Calculated properties

| formula | method | As-L bond length in the reactant (L = leaving ligand, bound through C) [angstrom] | overall Wiberg-Mayer bond order between the leaving ligand and the rest of the complex | relaxed force constant of the bond that breaks [N/m] | atoms-in-molecules (AIM) charge on the leaving ligand in the reactant [e] | vertical electronic dissociation energy (unrelaxed fragments) [kJ/mol] |
|---|---|---|---|---|---|---|
| gas-phase reaction AsMe2Et → AsMe2 + Et | PBE0-D3(BJ) | 1.972 | 0.95 | 237 | -0.28 | 298 |
| gas-phase reaction AsH2(vinyl) → AsH2 + vinyl | PBE0-D3(BJ) | 1.943 | 0.99 | 265 | -0.31 | 325 |